We ran ωB97M-V/SMD//B3LYP-D4 on the reaction of HF with SiH₂(GeH₃)–GeH₃ (model compound for SiGe) that cleaves the Si–Ge linkage in aqueous solution (etchant 1 mol dm⁻³, 1 additional explicit solvent water, associative mechanism) (remark: this method missed its lab check) and found that its electronic energy of the reactant complex relative to the separated reactants is -13.5 kJ/mol, its electronic energy of the intermediate relative to the separated reactants (adduct) is 83.0 kJ/mol and its electronic energy of the second transition state relative to the separated reactants (Si-Ge breaks and H transfer) is 90.5 kJ/mol.